r2SCAN predicts that Ga2MnSSe3 [P1, #1] has an average electron effective mass of 0.67 m₀.
r²SCAN+U gives BeCr2O6Pa [P1, #1] an average electron effective mass of 17.00 m₀.